Calculated properties

With DFT (r2SCAN), we obtain for Ta₂RuSi₂ [P4/mbm, no. 127] a plasma energy of 1.26 eV, a square root of the mean-square Fermi velocity of 2.63 ×10⁵ m/s, a ρλ of 85.8 ×10⁻¹⁶ Ω m², a minimum plasma energy ħω_p of 1.26 eV, a highest plasma frequency ω_p in any direction of 1.28 eV and a best-axis ρλ of 78.1 ×10⁻¹⁶ Ω m². With DFT (r2SCAN), we obtain for Y₂Mg₃Zn₂ [C2/m, no. 12] a plasma energy of 3.93 eV, a square root of the mean-square Fermi velocity of 4.28 ×10⁵ m/s, a ρλ of 14.9 ×10⁻¹⁶ Ω m², a minimum plasma energy ħω_p of 3.30 eV, a highest plasma frequency ω_p in any direction of 4.69 eV and a best-axis ρλ of 10.9 ×10⁻¹⁶ Ω m².